Within r2SCAN+rVV10, an O atom (bonded to C and Hf; one of 4 alike) of gaseous tetraethoxohafnium (Hf(OEt)4) (free molecule) is found to have an interatomic distance between bonded O and C atoms of 1.40 Å and an interatomic distance between bonded O and Hf atoms of 1.92 Å.
an adlayer of SiF on the Si termination of Mo₅Si₃(110) (in-plane cell area 1.01 nm²) was studied in rev-vdW-DF2 (remark: not checked against measurements; lies above a mixture of thinner and denser layers in rev-vdW-DF2), where its E_f/adsorbate (mean) at 6.0 per nm², gas references HF, SiH₄ and H₂ equals -1.50 eV.
the reactant complex of the gas-phase reaction MoOF4 + SiH(NH2)3 → MoH(O)F3 + SiF(NH2)3 (singlet; second reactant: a molecular model of a hydride on nitride; surface modeled: silicon nitride) was studied in PW6B95-D3(BJ)//ωB97X-D3(BJ) (remark: not checked against measurements), where its H − H(separated reactants) at 298 K equals -90.5 kJ/mol.
Within r2SCAN+rVV10, the reaction Si-O + HF → Si-F + H-O of one molecule with one Si-O bond in low-k organosilicate glass (SiCOH) with a 1:1 CH3:Si ratio (Si₂₂C₂₂O₃₃H₆₆ supercell) (at one 1.63 Å bond picked for a low product, with the attacked Si bonded to 3 O and 1 C, and the leaving O to 2 Si at an angle of 135° to the bond, with the molecule beside it, before it reacts) (remark: the glass is a bond-switching model) is found to have a Bader charge on the attacked Si atom of 3.14 e, an atoms-in-molecules (AIM) net charge of the leaving oxygen of -1.62 e, a Bader charge q of the F from the incoming molecule of -0.81 e and a net atomic charge of the transferred H from Bader analysis of 0.74 e.
Within PBEsol + Landauer transport, the asymmetric 43.2° grain boundary (5 -8 4)/(-10 -2 1) (Σ35) in bcc Mo (remark: the same calculation in r2SCAN missed its lab check; may not be converged) is found to have a resistance-area product of 0.908 fΩ m², an electron reflection coefficient R (mean), (5 8̄ 4) side incidence of 52.8 %, an electron reflection coefficient R (mean), (1̄0 2̄ 1) side incidence of 53.8 % and a G/A (Landauer) of 0.5867 ×10¹⁵ S/m².
Within ωB97X-D3(BJ), gaseous CoCp (name: (cyclopentadienyl)cobalt) is found to have a Co–C interatomic distance (central atom to ligand) of 2.116 Å.
Within scalar-relativistic ωB97M-V, an isolated pair of neutral Mo and Cs atoms (lowest electronic state found, classical scattering by the repulsive part of the potential, by centre-of-mass energy) (remark: not checked against measurements) is found to have a σm at 100 eV of 5.69 Å², a σm at 300 eV of 3.60 Å², a σm at 1000 eV of 1.96 Å² and a σm at 3000 eV of 1.06 Å².
An O atom (bonded to 1 In, 1 Ga and 2 Zn at 1.97 to 2.23 Å) in amorphous In-Ga-Zn oxide (In:Ga:Zn = 4:2:3) (defect-free, quenched sample 5) was studied in HSE06 on r2SCAN geometries (remark: such values missed their lab check; a learned potential made the glass; the sign means little, as η is near 1), where its ¹⁷O quadrupole coupling constant (C_Q) equals 1.37 MHz.
Within harmonic transition-state theory on optB88-vdW//rev-vdW-DF2, the reaction ZrCl4* + SiH3* → ZrCl3* + SiH3Cl* on Si-terminated ZrSi2(021) (axes c < a < b) (remark: the same calculation in rev-vdW-DF2 missed its lab check on barriers; the saddle has no imaginary mode on a rigid slab) is found to have a log10 of the forward rate constant in s⁻¹ at 200 °C, per site at unit coverages of 0.5, a log10 of the forward rate constant in s⁻¹ at 300 °C, per site at unit coverages of 2.5, a log10 of the forward rate constant in s⁻¹ at 400 °C, per site at unit coverages of 3.9 and a 300 °C reverse rate constant per site at unit coverages, log10(k/s⁻¹) of 8.9.
An O atom (bonded to 2 In and 2 Zn at 1.99 to 2.26 Å) in a-InGaZnO (In:Ga:Zn = 5:1:3) (pristine structure from quench run 3) was studied in HSE06 on r2SCAN geometries (remark: such values missed their lab check; a learned potential made the glass), where its ¹⁷O quadrupole coupling constant (C_Q) equals -3.13 MHz.
the (212) twin boundary in rutile TiO2 was studied in r2SCAN (remark: not checked against measurements; may depend on the cell's size), where its ideal fracture energy referenced to plain, relaxed crystal surfaces equals 2.13 J/m2.
An In atom (bonded to 5 O at 2.06 to 2.30 Å) in amorphous In-Ga-Zn oxide (In:Ga:Zn = 3:1:2) (defect-free, quenched sample 3) was studied in LAK on r2SCAN geometries (remark: such values missed their lab check, which had only other elements; a learned potential made the glass), where its ¹¹⁵In nuclear quadrupole coupling constant (C_Q) equals 172 MHz.